amorphous 1:1:4 indium-gallium-zinc oxide, Zn atom (neighbours O at 1.91, 1.94, 1.97 and 2.08 Å; nearest metal Zn at 2.92 Å; 3.63 Å from the defect) at interstitial H (charge 0; as H on metal; nearest metals Zn at 1.8 Å, Zn at 1.9 Å, Zn at 2.9 Å, Zn at 2.9 Å and Ga at 3.2 Å)
functional: r2SCAN
remark: a learned potential made the glass; this form is never the stable one in HSE06
s-like net spin within the atom's PAW radius: -0.001 electrons
p-projected spin density integrated over the atomic PAW sphere: 0.001 electrons
n_d↑ − n_d↓ in the atom's PAW sphere: 0.009 electrons

otherwise H-terminated Si0.25Ge0.75(001)-(2×1), band of the rock of SiH3 bonded to Si (mixed with the motion of the slab's own bonds; 4 modes per cell) at the reacting site after the step Si2H6(g) → SiH3* + SiH3* (at the two atoms of one dimer (bare Si and bare Si)), simulation cell of 2.5 nm²
functional: r2SCAN+rVV10
remark: the product may have lower forms
harmonic wave number of the lowest-energy mode in the band: 511 1/cm
upper end of the band's harmonic frequency range: 530 1/cm

product complex of the gas-phase ligand exchange Nb((CH3)3CN)(N(CH3)2)3 + AlCl3 → Nb((CH3)3CN)(N(CH3)2)2Cl + Al(N(CH3)2)Cl2, singlet state
functional: ωB97X-D3(BJ)
ΔS(298 K, 1 bar) relative to separated reactants: -218.3 J/(mol K)
N···Al separation in the additional bonding contact between the reactants: 1.89 angstrom
Mayer bond order of the additional N–Al bond between the two reactants: 0.71
Hirshfeld charge of the first reactant fragment: 0.34 e

amorphous InGaZnO4 generated with a cooling rate of 270 K/ps, O atom (bonded to 1 In, 2 Ga and 1 Zn at 1.87 to 2.23 Å), pristine structure from quench run 5
functional: r2SCAN
remark: such values missed their lab check; a learned potential made the glass
nuclear quadrupole coupling constant C_Q of ¹⁷O: 2.90 MHz
asymmetry parameter of the nuclear quadrupole interaction: 0.73

reaction TiCpCl3(g) + 3/2 [AlI3]2(g) + 9/2 H2(g) → TiAl(s) + AlCp(g) + AlCl3(g) + 9 HI(g)
functional: r2SCAN+rVV10//rev-vdW-DF2
remark: this method missed its lab check, putting depositions too far uphill
reaction energy (electronic): 12.35 eV
reaction Gibbs energy at 200 °C with all gaseous species at partial pressures of 1 bar: 9.06 eV
reaction Gibbs energy at 300 °C with all gaseous species at partial pressures of 1 bar: 8.46 eV
reaction Gibbs energy at 400 °C with all gaseous species at partial pressures of 1 bar: 7.87 eV

ZrSiO4 in I41/amd, Cl on O's site
functional: r2SCAN with HSE06 band edges
remark: this method missed its lab check
max. stable charge state q: 1 e
lower end of the stable charge-state range: -1 e

AlCl3 adsorbed on bare diamond(100), with symmetric dimers (2×1), coverage 0.99 per nm², intact
functional: r2SCAN+rVV10
remark: a lower magnetic state wasn't used; partly dissociated, with a bond stretched by over 18%
shortest interfacial Al-C bond, adsorbate Al to substrate C: 1.98 angstrom
shortest interfacial Cl-C bond, adsorbate Cl to substrate C: 1.84 angstrom
largest Δr(Al–Cl) upon adsorption: 0.489 angstrom

clean Pt(111), one impact of a neutral 14.3 eV Xe atom, 45° off-normal incidence, aimed along a line 1.69 Å from one top-layer Pt atom and 0.41 Å from another, substrate temperature 0 K, depths relative to the highest substrate atom, negative above it
functional: r2SCAN molecular dynamics
remark: one trajectory, not a mean
depth of the projectile at t = 1.3 fs: -4.26 angstrom
depth of the projectile at t = 16.5 fs: -3.77 angstrom
depth of the projectile at t = 30.6 fs: -3.30 angstrom
depth of the projectile at t = 44.8 fs: -2.84 angstrom
depth of the projectile at t = 59 fs: -2.39 angstrom
depth of the projectile at t = 74.2 fs: -1.98 angstrom

gaseous Pt(MeCp)⁺, cation of: (methylcyclopentadienyl)platinum
functional: ωB97M-V//ωB97X-D3(BJ)
GS spin multiplicity: 1

Pt2Si in I4/mmm, 0.2 at% Pt above stoichiometry
functional: RPBE + dilute-defect thermodynamics
remark: the same calculation in r2SCAN missed its lab check on diffusion in compounds
effective activation energy of Pt vacancy diffusion along the c axis at 300 °C (formation + migration): 3.14 eV
effective activation energy of Pt interstitial diffusion along the c axis at 300 °C (formation + migration): 2.85 eV

pseudomorphic Co overlayer on Ni(100)
functional: r2SCAN+rVV10
remark: this method missed its lab check on wetting
monolayer binding energy per adatom, relative to atoms in vacuum, for the first ML (> 0 if bound): 4.88 eV
subsurface burial energy of the first monolayer, per atom (negative if burial is favored): -0.09 eV

amorphous SiO2 with 4.1 OH per nm², reaction O-H* + HfCp(OMe)3 → O-Hf(OMe)3* + CpH (HfCp(OMe)3 = (cyclopentadienyl)trimethoxohafnium), 1.45 nm² cell
functional: r2SCAN+rVV10
remark: this method missed its lab check on barriers; one patch of a glass that a learned potential made; the reference surface relaxed to a lower form; the slab has a lower form
TS energy relative to separated reactants: -0.41 eV

NbSi2 (10-12) surface in P6_422, outer planes as cut: Nb/Nb/Si/Si at depths of 0.0/0.4/0.5/0.8 Å
functional: optB88-vdW//rev-vdW-DF2
remark: not checked against measurements
surface formation energy (at mid-range chemical potentials): 2.7 J/m^2

single Ni atom on freestanding 1H-phase WSe2 monolayer with both Se atoms removed from each of two neighbouring columns
functional: r2SCAN+rVV10
remark: this method missed its lab check
E_sheet + E_free atom − E_sheet+atom at the most stable site: 4.37 eV
penetration transition-state energy vs. free atom: -3.33 eV
energy at the most stable site relative to bulk Ni: 0.48 eV
transition-state energy for passing through the sheet, relative to bulk Ni: 1.52 eV
ΔE at the most stable site, relative to an adatom on the defect-free sheet: -1.78 eV
relative energy of the pass-through transition state (zero: adatom on pristine sheet): -0.74 eV

gas-phase ion-pair formation e⁻ + Ti(OMe)3(SMe) → Ti(OMe)3⁺ + SMe⁻ + e⁻
functional: r2SCAN-D4//ωB97X-D3(BJ)
remark: not checked against measurements
E_th (thermochemical, 0 K): 7.76 eV

bare AlN(10-10) surface, surface Al atom (bonded to 4 N, and to Al of the adsorbate; 1.1 Å below the adsorbate-free surface's top heavy atom) beside intact adsorbed AlCl3, adsorbate coverage of 1.08 per nm²
functional: PBEsol ΔSCF on r2SCAN+rVV10 geometries
remark: its lab check passed, but had no case like this; at best metastable, as a reacted form is lower
aluminum 2p3/2 core-electron binding energy shift (ΔCEBE) from the same level in the substrate: 0.05 eV

gas-phase reaction SnCl3(hmds) → SnCl3 + hmds, hmds: bis(trimethylsilyl)amido
functional: a collision-limit estimate on CCSD(T)//PBE0-D3(BJ)
remark: not checked against measurements
upper-bound log10 k(p→∞) at 200 °C, with k in s⁻¹: -16.5
upper-bound log10 k(p→∞) at 300 °C, with k in s⁻¹: -10.0
upper-bound log10 k(p→∞) at 400 °C, with k in s⁻¹: -5.4

N at the asymmetric 52.2° grain boundary (3 -4 0)/(2 -11 10) (Σ75) in fcc Cu, lowest arrangement found, 8.34 solute atoms per nm²
functional: PBEsol
remark: not checked against measurements; the solute changed the boundary's structure; a lower structure may exist
average E_seg per solute atom with respect to the preferred site in bulk Cu, negative if bound: -0.84 eV

N on O's site with added F near the interface of amorphous SiO2 on amorphous InGaZnO4 (model 2), 3.5 Å into the a-InGaZnO4 from interface 1
functional: TASK
remark: one site in one model; a metastable level in HSE06; the glass itself may hold the carrier; includes a wider rearrangement of the stack; the same calculation in HSE06 missed its lab check
thermodynamic transition level ε(+1/0) relative to the valence band maximum of amorphous InGaZnO4: 1.61 eV
thermodynamic transition level ε(0/-1) relative to the valence band maximum of amorphous InGaZnO4: 1.64 eV
thermodynamic transition level ε(-1/-2) relative to the valence band maximum of amorphous InGaZnO4: 0.55 eV

M-phase (P21/c) ZrO2 (110) film with 8 layers of metal ions and vacuum on both sides, double-sided HCl adsorption, 1 per side per 39 Å² cell
functional: r2SCAN+rVV10
remark: not checked against measurements
mean nearest-neighbor cation–anion distance in cation layer 1 from the surface (two-face average): 2.137 angstrom
mean nearest-neighbor cation–anion distance in cation layer 2 from the surface (two-face average): 2.144 angstrom
mean nearest-neighbor cation–anion distance in cation layer 3 from the surface (two-face average): 2.137 angstrom
mean nearest-neighbor cation–anion distance in cation layer 4 from the surface (two-face average): 2.142 angstrom

GaN in P6_3mc, wurtzite-type, uniaxial tension along [0001] superimposed on a constant 4 GPa hydrostatic pressure, other stresses relaxed, stress and strain excluding the hydrostatic preload
functional: r2SCAN
lateral strain in the [2-1-10] direction at 15% elongation: -1.5 %
lateral strain in the [2-1-10] direction at 16.2% elongation: -1.4 %
lateral strain in the [2-1-10] direction at 17.5% elongation: -1.3 %

sublimation 1/2 Zn2(C14H25N2Si)2(Me)2(s) → ZnC15H28N2Si(g) (C14H25N2Si has SMILES CC(C)C(C)(C)[Si](C)(C)[N-]Cc1ccccn1), P21/c phase, molecular solid, 2 formula units in each primitive cell
functional: r2SCAN+rVV10//rev-vdW-DF2
remark: the same calculation in rev-vdW-DF2 missed its lab check on differences between like compounds
magnitude of the static lattice energy (vibrations neglected): 158.7 kJ/mol
sublimation enthalpy at 298 K, estimated as the static lattice energy magnitude minus 2RT: 153.7 kJ/mol

Mo in Im-3m, fully relaxed (001)[100] shear deformation
functional: r2SCAN
remark: this method missed its lab check
ideal shear strength τ_max (first peak of true stress vs. strain): 22.0 GPa
theoretical shear strength normalised by the shear modulus: 0.219

reaction HCl* + O* → OH* + Cl* on Si-terminated MnP-type RhSi(011) (axes b < a < c)
functional: rev-vdW-DF2
d(Cl–H) at the transition state for the bond being cleaved: 1.32 angstrom
length of the forming H-O bond in the transition state: 2.75 angstrom
transition-state imaginary-mode wavenumber with immobile slab atoms, sign dropped: 168 1/cm
Q_ads^TS (Bader, net): -1.34 e
zero-point energy correction to the forward activation energy: 0.00 eV